Within HSE06, Hf4B2GeZn (space group P-6m2) is found to have a mean atomic volume of 17.5 A^3/atom.
Within r2SCAN+D3(BJ), trigonal Al3F4GaS4 (space group P3m1) is found to have a mean atomic volume of 19.0 A^3/atom.